| compound | system | method | shortest distance from the central manganese atom to a ligand carbon atom [Å] | longest Mn–C distance from the central atom to a ligand [Å] | Mn–N separation [Å] | angle between two Mn–C bonds [deg] | C–Mn–Cg angle (Cg = Cp ring centroid) [deg] | C–Mn–N angle [deg] |
|---|---|---|---|---|---|---|---|---|
| gaseous MnCp(CO)2(NCMe)⁺ | doublet, cation of: (acetonitrile)dicarbonyl(cyclopentadienyl)manganese | ωB97X-D3(BJ) | 1.885 | 2.164 | 1.981 | 87 | 122 | 95 |